Simulation summary

Calculations on Si on La's site next to interstitial O in hexagonal La2O3 in P-3m1 (charge 0, spin 1/2, about C1 symmetry, nucleus: La with 7 O at 2.35 to 2.74 Å, 2.64 Å from the atom with the most spin, mean of 2 alike) with r2SCAN on HSE06 geometries (remark: this charge is never the stable one; the isotropic part lacks core polarization) yield an isotropic ¹³⁹La hyperfine coupling a of -11.8 MHz and an axial ¹³⁹La hyperfine coupling b (A∥ = a + 2b) of -1.26 MHz.